Simulation summary

r²SCAN run on RuTi₅ (010) surface (space group C2/m) finished: vacuum work function = 4.36 eV
r²SCAN run on Ga₂Mg₇Pd₂ (010) surface (space group C2/m) finished: vacuum work function = 3.37 eV
r²SCAN+rVV10 run on AlGeHo (130) surface (space group Cmcm) finished: vacuum work function = 4.08 eV
r²SCAN run on BNbRu (301) surface (space group Pmma) finished: vacuum work function = 4.25 eV
r²SCAN run on ThAgSn2 (space group I4/mmm), (112) surface finished: vacuum work function = 3.91 eV
r²SCAN run on Cu₂Te (001) surface (space group P3̄m1) finished: vacuum work function = 4.38 eV
r²SCAN+rVV10 run on Au₄MgSc₃ (123̄8) surface (space group R3̄m) finished: vacuum work function = 3.59 eV
r²SCAN run on Mg₅Zn₆ (131) surface (space group Cmmm) finished: vacuum work function = 3.81 eV
r²SCAN run on CPd₃ (112̄3) surface (space group R3̄c) finished: vacuum work function = 5.00 eV
r²SCAN run on ZrTi2Sb (space group P42/mmc), (212) surface finished: vacuum work function = 3.56 eV
r²SCAN run on N₂Pb₃Sr₇ (130) surface (space group Pmna) finished: vacuum work function = 3.04 eV
r²SCAN+rVV10 run on Ge₇HoIr₃ (0001) surface (space group R3̄c) finished: vacuum work function = 4.32 eV
r²SCAN run on CuNb₂Si₂ (201) surface (space group P4/mbm) finished: vacuum work function = 4.61 eV
r²SCAN run on Ti3Mn (space group Fm-3m), (310) surface finished: vacuum work function = 3.56 eV
r²SCAN run on Ga₂Mn₆Sn₄Th (101̄1) surface (space group P6/mmm) finished: vacuum work function = 4.32 eV
r²SCAN run on alpha-Zr (213̄0) surface (space group P6₃/mmc) finished: vacuum work function = 3.30 eV; vs experiment: Zr (hcp, P63/mmc): work function = 4.1 eV (298.15 K)
r²SCAN+rVV10 run on In₂Se (011̄1) surface (space group P3̄m1) finished: vacuum work function = 3.63 eV
r²SCAN run on Co₃SiTa₂ (213̄0) surface (space group P6₃/mmc) finished: vacuum work function = 4.28 eV
r²SCAN+rVV10 run on GeIn₄La₃ (112) surface (space group I4/mcm) finished: vacuum work function = 3.77 eV
r²SCAN run on Ta2WOs (space group Fm-3m), (331) surface finished: vacuum work function = 4.47 eV
r²SCAN run on AlInSe₂ (110) surface (space group I4/mcm) finished: vacuum work function = 4.67 eV
r²SCAN run on Al₁₁Mn₄ (011̄) surface (space group P1̄) finished: vacuum work function = 4.25 eV
r²SCAN run on ScHf3Zr2 (space group P-62m), (20-21) surface finished: vacuum work function = 3.40 eV
r²SCAN run on BiCa₂Pd₂ (100) surface (space group P4/mbm) finished: vacuum work function = 2.87 eV
r²SCAN run on Ni₄Sn (011) surface (space group Imma) finished: vacuum work function = 4.48 eV
r²SCAN run on Ti2PtGa (space group I4/mmm), (100) surface finished: vacuum work function = 3.95 eV
r²SCAN run on In₃Mg₂Y (100) surface (space group Cmmm) finished: vacuum work function = 3.75 eV
r²SCAN run on BRh₃Zr (221) surface (space group Pm3̄m) finished: vacuum work function = 4.42 eV
r²SCAN+rVV10 run on GaSr₂ (011) surface (space group Pnma) finished: vacuum work function = 2.47 eV
r²SCAN run on BiMg₂N (010) surface (space group Cmcm) finished: vacuum work function = 4.68 eV
r²SCAN+rVV10 run on Pa2Os (space group I4/mcm), (332) surface finished: vacuum work function = 3.64 eV
r²SCAN+rVV10 run on Al₂TiZn (212) surface (space group P4/mmm) finished: vacuum work function = 4.33 eV